DFT results

Compound; System; Method; Remark; Quadrupole coupling C_Q of ⁶⁷Zn [MHz]; Field-gradient asymmetry η
amorphous InGaZnO4 cooled from the melt at 3 K/ps; "Zn atom (bonded to 4 O; 3.95 Å from the defect) at an O vacancy (charge 0; the missing O was bonded to 2 In, 1 Ga and 1 Zn; nearest metals Zn at 1.5 Å, In at 1.9 Å, Ga at 2.1 Å, In at 3.0 Å and Ga at 3.6 Å)"; r²SCAN; "such values missed their lab check; a learned potential made the glass; includes a lasting rearrangement of the glass"; -25.1; 0.86